hybrid DFT (HSE06) gives a substitutional N impurity at the C site (next to 2 Nb and 2 Si) in NbSi2C3 [Cm] (1/15 substitution) a substitution energy of -1.99 eV.

DFT (r2SCAN) predicts that In substituting for Ag in Ca5Ag2Cd [Fmmm] (1 in 8) has a substitution energy of -0.40 eV.

hybrid DFT (HSE06) predicts that Ti substituting for Sc in MgLaSc2Pd4 [R-3m] (1 in 8) has a substitution energy of 1.04 eV.

MACE-MPA-0 (machine-learned potential) gives a substitutional Hf impurity at the Y site in perovskite GaYO3 (1/8 substitution) a substitution energy of 0.31 eV.

r²SCAN+D3(BJ) predicts that a substitutional Cl impurity at the Se site (next to 1 Cd, 2 In and 1 Li) in InCdLiSe3 [Cm] (1/18 substitution) (remark: doubtful) has a substitution energy of 0.52 eV.

hybrid DFT (HSE06) gives a substitutional Sn impurity at the Pb site in Pb2GeBr6 [P-31m] (1/6 substitution) (remark: doubtful: it includes the strain energy of another functional's geometry) a substitution energy of 0.64 eV.

r²SCAN+rVV10 gives B substituting for C (site 1 of 2) in RuC4O4 [Ibam] (1 in 16) a substitution energy of -0.07 eV.

r²SCAN+D3(BJ)-ATM gives Ti substituting for Ga in chalcopyrite CuGaSe2 [I-42d] (1 in 8) a substitution energy of -0.69 eV.

DFT (r2SCAN) predicts that a substitutional As impurity at the Se site (site 4 of 6) in Al2GaCu3Se6 [C2] (1/12 substitution) has a substitution energy of 1.35 eV.

DFT (PBEsol) gives a substitutional Zr impurity at the Sc site in NiTiSc [Pnma] (1/8 substitution) a substitution energy of 0.14 eV.

r²SCAN+rVV10 predicts that a substitutional Bi impurity at the Hf site in TiZrHf2Se8 [C2/m] (1/8 substitution) (remark: doubtful: it includes the strain energy of another functional's geometry) has a substitution energy of 4.19 eV.

DFT (r2SCAN) predicts that a substitutional Al impurity at the B site in CrB-type WB (1/14 substitution) has a substitution energy of 2.88 eV.

MACE-MPA-0 (machine-learned potential) gives a substitutional Se impurity at the Te site (4-fold site) in PdTe4 [Pmna] (1/32 substitution) (remark: doubtful: it includes the strain energy of another functional's geometry) a substitution energy of 0.20 eV.

PET-OMat-S (machine-learned potential) predicts that a substitutional Ti impurity at the Sc site (12-fold site) in Pd4Sc5Si6 [C2/m] (1/10 substitution) has a substitution energy of 0.60 eV.

HSE06+D3(BJ) predicts that a substitutional Sn impurity at the Sb site (site 2 of 4) in ordered Sb2Se0.5Te2.5 [R3m] (1/16 substitution) (remark: doubtful: it includes the strain energy of another functional's geometry) has a substitution energy of -0.43 eV.

DFT (PBEsol) gives P substituting for Al in rhombohedral BiAlO3 [R3c] (1 in 8) a substitution energy of 5.88 eV.

DFT (r2SCAN) predicts that a substitutional Sn impurity at the Rh site in a sheet of RhSbS3 (1/8 substitution) has a substitution energy of 0.72 eV.

DFT (r2SCAN) gives a substitutional Pb impurity at the Cu site in InCuGe2O6 [R3] (1/4 substitution) a substitution energy of 0.69 eV.

DFT (PBEsol) predicts that a substitutional S impurity at the Se site in In3Se4 [P-43m] (1/16 substitution) has a substitution energy of -0.07 eV.

hybrid DFT (HSE06) gives a substitutional Hf impurity at the Ti site (next to 4 Pt, 4 Ti and 4 Zn) in ZnPt2Ti3 [Pmma] (1/12 substitution) (remark: doubtful) a substitution energy of 0.21 eV.

PET-OMat-S+D3(BJ) (machine-learned potential) predicts that Lu substituting for In in InSiTe3 [P-31m] (1 in 6) has a substitution energy of -2.60 eV.

rVV10 predicts that Bi substituting for Te (site 1 of 2) in W3S4Te2 [Cm] (1 in 6) has a substitution energy of 1.37 eV.

MS-B86bl gives a substitutional N impurity at the S site in ordered YTe0.5S0.5 [P63/mmc] (1/8 substitution) (remark: doubtful: it includes the strain energy of another functional's geometry) a substitution energy of 1.39 eV.

TPSS gives a substitutional Sn impurity at the S site in cooperite (PtS) (1/16 substitution) (remark: doubtful: it includes the strain energy of another functional's geometry) a substitution energy of 2.74 eV.